crystal  system  functional  remark  result
gaseous Re(OH)4⁻  triplet, anion of: tetrahydroxorhenium  PBE0-D3(BJ)//ωB97X-D3(BJ)  a ground state's spin is unsure  Eel(quintet) − Eel(triplet) -0.04 eV
NH adlayer on the Ru/Si-terminated RuSi(110) surface (CsCl structure)  cell cross-section 0.97 nm^2  rev-vdW-DF2  the surface itself rearranges  work function at a coverage of 10.3 per nm² 3.19 eV; mean Bader charge per adsorbate at 10.3 per nm² -1.26 e; work function at a coverage of 12.3 per nm² 2.54 eV; mean Bader charge per adsorbate at 12.3 per nm² -1.29 e; work function at a coverage of 14.4 per nm² 2.91 eV; mean Bader charge per adsorbate at 14.4 per nm² -1.27 e
In-Ga-Zn oxide (amorphous, 2:3:1 metal atomic ratio)  In atom (bonded to 6 O; 3.58 Å from the defect) at interstitial H (charge +1; as a hydroxyl; nearest metals Ga at 2.6 Å, In at 2.6 Å, Ga at 2.7 Å, In at 2.8 Å and In at 3.0 Å)  r²SCAN  such values missed their lab check, which had only other elements; a learned potential made the glass  C_Q(¹¹⁵In) 210 MHz; quadrupole asymmetry parameter η 0.33
a-InGaZnO4 (cooling rate 3 K/ps)  O atom (bonded to 2 In and 2 Ga; 3.16 Å from the defect) at an O vacancy holding one H (charge -1; as H on metal; the missing O was bonded to 1 In, 1 Ga and 2 Zn; nearest metals Zn at 1.6 Å, Zn at 1.9 Å, Ga at 2.2 Å, In at 2.6 Å and Ga at 3.0 Å)  r²SCAN  such values missed their lab check; a learned potential made the glass; metals trap two of the electrons, and in HSE06 such forms are almost never as stable as charge +1  C_Q(¹⁷O) -2.78 MHz; quadrupole asymmetry parameter η 0.87
bare α-Al2O3(0001)  recoil ejection of O from the surface, kick along the outward normal to the O atom, which has 3 O-Al bonds to the surface and lies 0.14 Å below the highest atom, 1.37 nm² cell at 0 K  HSE06 on r²SCAN geometries  not checked against measurements  energy to remove a neutral O atom to infinity without relaxation 8.97 eV
RhCl(PF3)2 on Rh(211)  -  detailed balance with unit sticking on rev-vdW-DF2  this method missed its lab check on binding energies; a bond is so stretched that an adsorbate may be little more than its pieces; some starts fell apart, so it may be short-lived  lg(k_des/s⁻¹) at T = 200 °C -26.8; lg(k_des/s⁻¹) at T = 300 °C -19.1; lg(k_des/s⁻¹) at T = 400 °C -13.7
TiO2 (structure type: anatase)  (001) film clamped to the lattice of SrRuO3, space group P41212, the ideal anatase cell's axes a ≤ b  PBEsol  the same calculation in PBEsol on the r2SCAN+rVV10 structure missed its lab check  electronic dielectric constant along a 6.55; high-frequency dielectric constant along b 6.55; electronic (ion-clamped) permittivity along c 6.39
gaseous Mo(NtBu)(NH2)2  name: diamido(tert-butylimido)molybdenum  binary-encounter-Bethe (BEB) theory on Hartree-Fock orbitals with an ωB97M-V threshold  not checked against measurements; Hartree-Fock's electronic state may differ from DFT's; a ground state's spin is unsure  total electron-impact ionization cross section at the peak 23.5 Å²; electron energy at which the ionization cross section peaks 74 eV
anatase TiO2 with 6 Sn for Ti in 8 formula units  one quasi-random cell, stress-free, space group C2/m, the ideal anatase cell's axes a ≤ b  PBEsol on r²SCAN+rVV10 geometries  not checked against measurements  site-averaged aa component of the O Born effective charge tensor -2.30 e; average Born dynamical charge of O along b -2.30 e; average c-axis Born charge of oxygen -2.22 e
adsorbed O atom on the Ru(0001) surface  O at 1.7 at./nm², strongest binding site  BEEF-vdW on rescaled rev-vdW-DF2 geometries  the same calculation in rev-vdW-DF2 missed its lab check on pure metals  adsorption energy of O relative to H2O(g) − H2(g) (negative = exothermic) -0.45 eV
TiI4/H/Si0.5Ge0.5(100)-(2×1) with 1 ML H, i.e. one H per surface dimer atom  molecular adsorption, coverage 0.82 nm⁻²  r²SCAN+rVV10  one random arrangement of the alloy  net Bader charge of the adsorbate 0.01 e; ΔE_vac on adsorption -0.01 eV
5-layer stack of MoS2 in AbA BcB CaC AbA CaC stacking  stacking listed bottom to top, anions in uppercase  rev-vdW-DF2  not checked against measurements  theoretical band-gap energy 0.91 eV
elementary step Al(CH3)2Cl* → Al(CH3)2* + Cl* at the Al/Ir-terminated (110) surface of IrAl  -  optB88-vdW//rev-vdW-DF2  the same calculation in rev-vdW-DF2 missed its lab check  Ea from the adsorbed reactant 0.56 eV; energy of the activated complex relative to the reactant in the gas phase -1.31 eV
gas-phase dissociative electron attachment e⁻ + n-C4H10 → nPr⁻ + CH3  parent molecule: butane  r²SCAN-D4//ωB97X-D3(BJ)  not checked against measurements  thermochemical reaction threshold ΔE(0 K) 3.59 eV
bare monoclinic HfO2(-111)  one impact of a neutral 35 eV Ar atom, incident along the normal, aimed at a point 0.1 Å from the highest Hf atom, on a line that passes 1.69 Å from O at the top and 0.10 Å from Hf 0.9 Å below the top, slab at 0 K, depths below the host's highest atom, negative above it  r²SCAN molecular dynamics  one trajectory, not a mean  projectile depth at 32.7 fs -0.74 angstrom; projectile depth at 40.7 fs -1.40 angstrom; projectile depth at 48.3 fs -2.04 angstrom; projectile depth at 55.8 fs -2.68 angstrom
Mo(111) surface reaction step MoO2Br2(s) + SiH3(s) → MoO2Br(s) + SiH3Br(s), with (s) denoting an adsorbed surface species  -  r²SCAN+rVV10//rev-vdW-DF2  the same calculation in rev-vdW-DF2 missed its lab check; only an estimate, as no saddle converged  ΔE‡ from the separately adsorbed reactants 2.53 eV
the aqueous equilibrium [Zn(H2O)6]²⁺ + C2H3N4⁻ ⇌ [Zn(C2H3N4)(H2O)5]⁺ + H2O  ligand, in any protonation state: 3-amino-1,2,4-triazole  LC-ωPBE-D3(BJ)/SMD//B3LYP-D4 with no outer waters  the same calculation in ωB97M-V/SMD missed its lab check; the method's mean absolute error on like measurements is 8.8 log units  base-10 logarithm of the binding constant K at 25 °C 9.9
Ga2O3 (amorphous)  O atom (neighbours Ga at 1.86 Å (which has 5 O), Ga at 1.88 Å (4 O), Ga at 1.90 Å (5 O)), lower-energy rearrangement of defect-free quenched sample 4, with a broadening of 1 eV, photon energies calibrated to the peak measured for ZnO  LAK with a full core hole on r²SCAN geometries  such values missed their lab check; a learned potential made the glass  O K-edge absorption threshold (taken at a cross-section of 0.25 Mb) 532.99 eV; O K-edge XAS centroid (528–548 eV) 539.15 eV; position of the 1st of 2 absorption peaks at the O K edge 537.0 eV; O K-edge NEXAFS peak energy (2nd peak out of 2) 541.7 eV
gaseous germanium tetraiodide (GeI4)  I atom (bonded to Ge; one of 4 alike), isolated, in vacuum  r²SCAN on r²SCAN+rVV10 geometries  -  net Bader charge of the iodine atom in the ground state -0.24 e; Bader charge of I with the core hole (hole charge included) 0.27 e
gaseous CH3CF=CH2⁺  doublet, cation of: 2-fluoropropene  ωB97X-D3(BJ)  -  Hirshfeld fragment charge q(CH2) 0.40 e; Hirshfeld charge on the C atom not bonded to H 0.24 e; F partial atomic charge (Hirshfeld) 0.07 e; Hirshfeld fragment charge q(CH3) 0.29 e; Hirshfeld group spin population ρ_spin(CH2) 0.60; Hirshfeld spin on the C not bound to H 0.24
Cu/Cu via interface, fcc (111) on both sides, with 3 O atoms/nm² at the interface  layers listed bottom-up, with close-packed rows aligned and the two leads in twin orientation  r²SCAN  an idealized interface  Q_Bader/A of the O -3.3 e/nm²
Cl_O in amorphous In-Ga-Zn-O (In:Ga:Zn = 2:1:2)  first shell of the O site before the defect is introduced: Ga at 1.82 Å, In at 2.17, 2.27 and 2.31 Å  DD-PBE0  a learned potential made the glass; not checked against measurements; one site in one model  reaction energy for filling the oxygen vacancy with ½Cl2 (charge state 0 → +1, Fermi level at the CBM, negative if favorable) -0.98 eV; reaction energy for filling the oxygen vacancy with ½Cl2 (charge state +2 → +1, Fermi level at the CBM, negative if favorable) -1.70 eV
phosphosilicate glass (P/Si molar ratio 0.125, simulated as Si32P4O74)  reaction P=O + NH3 → P(NH2)-OH of one molecule with one P=O bond, at one 1.46 Å bond picked as typical, with the attacked P bonded to O at 1.46, O at 1.55, O at 1.57 and O at 1.57 Å, and the double bond's O to 1 P, with the molecule beside it, before it reacts  r²SCAN+rVV10  the glass is a bond-switching model; other bonds change too  partial charge of the attacked phosphorus from Bader analysis 3.78 e; Bader charge of the double-bond O -1.49 e; Bader charge on the N atom of the molecule -1.32 e; Bader effective charge of the H atom that undergoes transfer 0.46 e
h-BN-like Al0.75Sc0.25N with 8.33% Y substitution on the cation sublattice, layers constrained to be planar  0% biaxial strain relative to the wurtzite phase's (0001) plane, one Al32Sc12Y4N48 SQS cell  PBEsol  not checked against measurements  unit-cell edge length a 3.290 angstrom; c-axis length 4.536 angstrom
amorphous gallium zinc oxide with an atomic Ga:Zn ratio of 2:1  O atom (bonded to 1 Ga and 2 Zn; 3.12 Å from the defect) at interstitial H (charge +1; as a hydroxyl; nearest metals Ga at 2.4 Å, Zn at 2.5 Å, Zn at 2.5 Å, Ga at 2.7 Å and Ga at 2.8 Å)  HSE06 on r²SCAN geometries  such values missed their lab check; a learned potential made the glass  C_Q(¹⁷O) 5.72 MHz
NH3 adsorbed on a free monolayer of WSe2  coverage 0.66 per nm², intact  RPBE-D3//r²SCAN+rVV10  not checked against measurements  adsorption energy (negative if bound) -0.15 eV
the gas-phase ion-pair formation e⁻ + As(tBu)Cl2 → As(tBu)Cl⁺ + Cl⁻ + e⁻  -  ωB97M-V//ωB97X-D3(BJ)  not checked against measurements  thermochemical reaction threshold ΔE(0 K) 7.57 eV
[Ru(H2O)6]³⁺(aq) + C9H6NO⁻(aq) ⇌ [Ru(C9H6NO)(H2O)4]²⁺(aq) + 2 H2O  ligand, in any protonation state: 8-hydroxyquinolinate  ωB97M-V/SMD//B3LYP-D4 with no outer waters  this method missed its lab check; the method's mean absolute error on like measurements is 8.1 log units  base-10 logarithm of the binding constant K at 25 °C 35.8; ΔrG° at 25 °C -204.5 kJ/mol
AlFI adsorbed on the Al-terminated Al3Ta(110) surface  -  r²SCAN+rVV10//rev-vdW-DF2  the same calculation in rev-vdW-DF2 missed its lab check  formation energy (reference phases: Al(s), HF(g), HI(g), H2(g)) -3.63 eV
SiO2/4H-SiC (polar faces, model 4)  mean line of the regular Si atoms inside the amorphous SiO2 in a stack  HSE06 ΔSCF  one small model of the interface; includes this model's interface dipole  silicon 2p photoelectron binding energy Eb below the 4H-SiC valence-band top, calibrated to one experimental reference line 102.04 eV
gas-phase dissociation GaMe(SiMe3) → GaMe + SiMe3  -  CCSD(T)//ωB97X-D3(BJ)  not checked against measurements  bond dissociation energy at 0 K 1.21 eV
gas-phase reaction TeHBr → Te + HBr  -  ωB97M(2)//PBE0-D3(BJ)  not checked against measurements; spin-orbit coupling is treated only roughly  ΔH_298K for the reaction 115.7 kJ/mol